DFT results

crystal  symmetry  system  functional  remark  result
Cu5PtCo2  Cmmm  Zn at the Co position (Zn_Co) (next to 2 Co and 10 Cu), 1 out of 8  HSEsol  doubtful  total magnetic moment per cell 14.14 Bohr magnetons
Cu8Ni4Sr  I4/mmm  Co at the Cu position (Co_Cu) (9-fold site), 3.12% Co-doped  r²SCAN  doubtful  total magnetic moment per cell 3.192 Bohr magnetons
alpha-tellurium dioxide  -  Mo at the Te position (Mo_Te), 12.5% Mo-doped  r²SCAN  -  total magnetic moment per cell 2 Bohr magnetons
cotunnite hafnium oxide  -  Mg at the Hf position (Mg_Hf), 1 out of 8  r²SCAN  -  total magnetic moment per cell 2 Bohr magnetons; largest local spin magnetic moment μ_spin 0.549 Bohr magnetons
ZnCd2Mg3Te6  P-4m2  Bi at the Te position (Bi_Te) (site 2 of 3), 1 out of 24  GGA-PBEsol  doubtful  total magnetic moment per cell 1 Bohr magnetons; largest local spin magnetic moment μ_spin 0.282 Bohr magnetons
V2CdCl6  C2/m  Ti substituting for V, 1 in 6  r²SCAN+rVV10  not the ground state  total magnetic moment per cell 17 Bohr magnetons; largest local spin magnetic moment μ_spin 2.620 Bohr magnetons
ZnCd5S3Se3  R3  Bi at the Se position (Bi_Se) (site 3 of 3), 1 out of 12  r²SCAN  -  total magnetic moment per cell 1 Bohr magnetons; largest local spin magnetic moment μ_spin 0.277 Bohr magnetons
Ba2LaTaO6  R-3  Zr substituting for La, 1 in 4  r²SCAN+rVV10  doubtful  total magnetic moment per cell 0.333 Bohr magnetons; largest local spin magnetic moment μ_spin 0.062 Bohr magnetons
copper metasilicate  Pmma  Sn at the Si position (Sn_Si), 1 out of 6  r²SCAN+rVV10  not the ground state; doubtful: two programs disagree under rVV10  total magnetic moment per cell 6 Bohr magnetons
phosphonium bromide  P4/nmm  neutral vacancy on the H sublattice (V_H), calculated in a cell of 48 atoms  LDA  -  total magnetic moment per cell 1 Bohr magnetons; largest local spin magnetic moment μ_spin 0.561 Bohr magnetons
B6P5As  Cm  neutral vacancy on the P sublattice (V_P) (site 1 of 5), calculated in a cell of 24 atoms  HSE06  -  total magnetic moment per cell 1 Bohr magnetons; largest local spin magnetic moment μ_spin 0.328 Bohr magnetons
AlPtMnTi  F-43m  Sc at the Ti position (Sc_Ti), 1 out of 8  r²SCAN+rVV10  doubtful: the moment doesn't fit the electron count, so bands are partly filled on this k-mesh  total magnetic moment per cell 20.56 Bohr magnetons; largest local spin magnetic moment μ_spin 3.305 Bohr magnetons
ZrV2MgO6  R3  neutral F at an interstitial site (F_i), calculated in a cell of 40 atoms  HSEsol  -  total magnetic moment per cell 15 Bohr magnetons; largest local spin magnetic moment μ_spin 1.638 Bohr magnetons
LaCaAsSe  R3m  neutral vacancy on the Ca sublattice (V_Ca), calculated in a cell of 28 atoms  GGA-PBEsol  doubtful: the moment doesn't fit the electron count, so bands are partly filled on this k-mesh  total magnetic moment per cell 1.852 Bohr magnetons; largest local spin magnetic moment μ_spin 0.298 Bohr magnetons
NbSeI3  C2/c  Sb substituting for Se, 1 in 8  LDA  -  total magnetic moment per cell 1 Bohr magnetons; largest local spin magnetic moment μ_spin 0.227 Bohr magnetons
Zn3Mg3S4Se2  Cm  Al at the Zn position (Al_Zn) (site 1 of 3), 11.1% Al-doped  r²SCAN+rVV10  doubtful  total magnetic moment per cell 0.500 Bohr magnetons; largest local spin magnetic moment μ_spin 0.044 Bohr magnetons
Al2InSc4N7  Cm  neutral vacancy on the Sc sublattice (V_Sc) (site 4 of 4), calculated in a cell of 42 atoms  r²SCAN+rVV10  doubtful: the moment doesn't fit the electron count, so bands are partly filled on this k-mesh  total magnetic moment per cell 1.172 Bohr magnetons; largest local spin magnetic moment μ_spin 0.481 Bohr magnetons
TaNaN2  I-42d  O at the N position (O_N), 1 out of 16  GGA-PBEsol  doubtful  total magnetic moment per cell 0.479 Bohr magnetons; largest local spin magnetic moment μ_spin 0.030 Bohr magnetons
Cd3ZnTe4  Pm  neutral Cd vacancy (site 3 of 3), 32-atom cell  SCAN0  doubtful  total magnetic moment per cell 2 Bohr magnetons; largest local spin magnetic moment μ_spin 0.304 Bohr magnetons
BiAl2SbO8  Cmmm  Hg at the Al position (Hg_Al), 1 out of 4  LAK  doubtful  total magnetic moment per cell 0.500 Bohr magnetons; largest local spin magnetic moment μ_spin 0.115 Bohr magnetons
Cd3S2Te  P3m1  neutral Cd-on-Te antisite defect (Cd_Te), calculated in a cell of 24 atoms  r²SCAN  doubtful  total magnetic moment per cell 0.000 Bohr magnetons
TcKCl3  Cc  neutral Tc self-interstitial (Tc_i), calculated in a cell of 40 atoms  GGA-PBEsol  -  total magnetic moment per cell 1 Bohr magnetons; largest local spin magnetic moment μ_spin 0.551 Bohr magnetons
lambda-manganese dioxide  -  neutral vacancy on the Mn sublattice (V_Mn), calculated in a cell of 24 atoms  r²SCAN+rVV10  not the ground state  total magnetic moment per cell 17 Bohr magnetons; largest local spin magnetic moment μ_spin 2.656 Bohr magnetons
UBaSi2O8  Cmcm  Sb at the Si position (Sb_Si), 1 out of 4  GGA-PBEsol  -  total magnetic moment per cell 1 Bohr magnetons; largest local spin magnetic moment μ_spin 0.181 Bohr magnetons
post-perovskite magnesium metagermanate  Cmcm  Zn at the Ge position (Zn_Ge), 1 out of 6  GGA-PBEsol  -  total magnetic moment per cell 2 Bohr magnetons; largest local spin magnetic moment μ_spin 0.255 Bohr magnetons
ilmenite-type ZnSnO3  R-3  Mg substituting for Sn, 1 in 8  BEEF-vdW  -  total magnetic moment per cell 1.999 Bohr magnetons; largest local spin magnetic moment μ_spin 0.170 Bohr magnetons
Pb2RuScO6  P2_1/c  neutral Pb-on-Sc antisite defect (Pb_Sc), calculated in a cell of 40 atoms  HSE06  not the ground state  total magnetic moment per cell 11 Bohr magnetons; largest local spin magnetic moment μ_spin 1.675 Bohr magnetons
FeNaK3Cl6  R-3c  Sr at the K position (Sr_K), 1 out of 12  HSE06  -  total magnetic moment per cell 15 Bohr magnetons; largest local spin magnetic moment μ_spin 3.686 Bohr magnetons
Zn2Cd2Mg3O7  Cm  neutral vacancy on the Mg sublattice (V_Mg) (site 1 of 3), calculated in a cell of 42 atoms  BLYP  -  total magnetic moment per cell 1.976 Bohr magnetons; largest local spin magnetic moment μ_spin 0.307 Bohr magnetons
Na2AcYS4  P2/m  As substituting for S (next to 2 Ac, 3 Na and 1 Y), 1 in 16  GGA-PBEsol  -  total magnetic moment per cell 1 Bohr magnetons
cuprous chromite  Cmcm  Pb at the Cu position (Pb_Cu), 1 out of 8  DD-PBE0  doubtful  total magnetic moment per cell 0.000 Bohr magnetons; largest local spin magnetic moment μ_spin 2.743 Bohr magnetons
SnSSe  -  Sb at the S position (Sb_S) in a sheet, 1 out of 12  r²SCAN+rVV10  -  total magnetic moment per cell 1 Bohr magnetons; largest local spin magnetic moment μ_spin 0.348 Bohr magnetons